Calculated properties

We ran PET-OMAD-S (machine-learned potential) on delafossite CuInO2 [R-3m] (+2.25% biaxial strain in (11-20), no Poisson relaxation) and found that its total energy per atom referenced to zero strain is 14.02 meV atom⁻¹ and its mean in-plane stress (negative in compression) is 6.976 GPa.
When trigonal BiGaGe2S5 [P3m1] (6 GPa) is calculated with LDA, the mean atomic volume is 18 Å³ per atom.
When monoclinic Ge4Si [C2/m] ((100)-plane biaxial strain: -1.6%) is calculated with PET-OMat-S (machine-learned potential), the total energy per atom referenced to zero strain is 5.504 meV atom⁻¹ and the mean in-plane stress (negative in compression) is -2.421 GPa.
When tetragonal AuCl [P42/ncm] is calculated with r2SCAN+D3(BJ), the stiffness matrix element C33 is 23.22 GPa, the stiffness matrix element C44 is 9.02 GPa and the Hill-averaged Poisson ratio is 0.354.
When Mg17La2Mn4 [Cm] is calculated with PBE, the lattice parameter a is 10.14 Å, the b-axis lattice constant is 14.49 Å, the length of lattice vector c is 8.641 Å and the conventional unit cell angle β is 125.1 deg.
When orthorhombic CGe3Si3Sn [Pmm2] is calculated with LDA (remark: doubtful: it includes the strain energy of another functional's geometry), the ΔEf is 0.2 eV/atom.
We ran PBE on tetragonal K2SnBr6 [P4/mnc] (+2% uniaxial strain along [100]) and found that its length of lattice vector c is 11.12 Å, its mass density is 3.482 g/cm3, its avg. NN distance rNN is 2.841 Å, its shortest K–neighbor distance in the first coordination shell is 3.498 Å, its d_max from K to its first coordination shell is 3.852 Å and its strain averaged over the two transverse directions is -0.526 %. When unstrained K2SnBr6 (phase not stated) is measured, the density is 3.783 g/cm³.
We ran SCAN on rhombohedral Ga2NP [R3m] and found that its electronic density of states near the Fermi level (within about 0.2 eV) is 0.058 states/eV per atom.
We ran PET-OMAD-S+D3(BJ) (machine-learned potential) on tetragonal Cl4K2Pd [P4/mmm] ((001)-plane biaxial strain: -0.75%) and found that its wavenumber of the lowest-lying optical phonon at the Brillouin zone centre (negative if imaginary) is 89.52 1/cm.
When AlB2-type B2Hf [P6/mmm] (ε_[0001] = +1.5%, uniaxial) is calculated with PET-OMat-S (machine-learned potential), the total energy per atom referenced to zero strain is 2.604 meV atom⁻¹ and the stress along the uniaxial loading direction (positive for tension) is 5.534 GPa.
When monoclinic As4S3Se3 [Cm] is calculated with PBE+D3(BJ), the lattice parameter a is 13.06 Å, the b-axis lattice constant is 3.663 Å, the length of lattice vector c is 9.109 Å, the mass density is 4.849 g/cm3, the avg. NN distance rNN is 2.454 Å and the conventional unit cell angle β is 95.90 deg. Experimentally, As4S3Se3 (amorphous) has a density of 3.92 g/cm³.
When rhombohedral GeN8Si5 [R-3m] ((0001)-plane biaxial strain: +1.5%) is calculated with PBEsol (remark: without LO-TO splitting), the top zone-centre optical mode is 892 1/cm.
We ran HSE06 on monoclinic FeP2S6V [C2] (4 GPa) and found that its calculated VBM–CBM gap is 2.1 eV.
We ran PBE on CsCl-type LiAu [Pm-3m] and found that its electronic density of states near the Fermi level (within about 0.2 eV) is 0.244 states/eV per atom and its average electron speed at the Fermi level is 10.93 10⁵ m/s.
When hexagonal Cu3Pb [P-6m2] is calculated with PBEsol (remark: doubtful), the average electron speed at the Fermi level is 8.097 10⁵ m/s.
We ran optB88-vdW on trigonal NaO4RbSe [P-3m1] (remark: doubtful: it includes the strain energy of another functional's geometry) and found that its ΔEf is -1.5 eV/atom.